crystal  system  theory  remark  result
unsupported 12-cation-layer (101) slab cleaved from ferroelectric o-HfO2 (Pca21)  polar along c, F⁻ addition (positive face) paired with O-to-F exchange (negative face), 1 of each per cell, in-plane area 36 Å²  r2SCAN+rVV10  not checked against measurements  mean Bader charge of the cations in cation layer 7 from the face the polarization points toward 2.66 e; mean Bader charge of the cations in cation layer 8 from the face the polarization points toward 2.66 e; mean Bader charge of the cations in cation layer 9 from the face the polarization points toward 2.66 e; mean Bader charge of the cations in cation layer 10 from the face the polarization points toward 2.66 e; mean Bader charge of the cations in cation layer 11 from the face the polarization points toward 2.66 e; mean Bader charge of the cations in cation layer 12 from the face the polarization points toward 2.62 e
a free-standing (011) film of 7 cation layers cut from monoclinic (P21/c) Hf0.5Zr0.5O2  Hf and Zr in alternate planes, bare  r2SCAN+rVV10  not checked against measurements  ⟨q_Bader⟩ of cations in cation layer 7 (numbered from the higher-E_vac side) 2.59 e
substrate-free ZrO2 film 16 cation layers thick, cut parallel to the (-101) plane of the monoclinic P21/c crystal  uncovered surfaces  r2SCAN+rVV10  not checked against measurements  average net cation charge from Bader analysis in cation layer 7 from the surface, mean of both surfaces 2.67 e; average net cation charge from Bader analysis in cation layer 8 from the surface, mean of both surfaces 2.67 e